First-principles data

Calculations on an Ge atom on the Ga site of a Ga dangling bond backed by three N, near the interface of SiO$_2$ on the polar faces of Al$_{0.25}$Ga$_{0.75}$N (Al$_{0.25}$Ga$_{0.75}$N side of interface 1 with SiO$_2$ (Al$_{0.25}$Ga$_{0.75}$N(0001), metal polarity), distance 0.6 Å) with r2SCAN (remark: one site in one model; one charge is only metastable; the defect moves or rebonds away from this site; the carrier is trapped on other atoms nearby; the same calculation in HSE06 missed its lab check) yield a transition level above valence band of Al0.25Ga0.75N (-1/-2) of 3.71 eV.